DFT results

compound	system	method	remark	energy relative to the bulk rutile (P42/mnm) phase and free HF at 0 K [meV per cation]	energy of the crystal that it was cut from relative to the bulk rutile (P42/mnm) phase [meV per cation]
unsupported (001) thin film of I41/amd anatase TiO2 with a thickness of 6 metal-atom layers	2×2 cell, with 3 HF taken up on each face per 57 Å² cell	one-shot HSE06 on r²SCAN+rVV10 orbitals and geometries	not checked against measurements; these methods wrongly put other TiO2 phases below rutile	-172.0	-90.5